DFT results

We ran revPBE on InCuO [Cmme, orthorhombic] (P = 10 GPa) and found that its volume is 14.7 A^3/atom.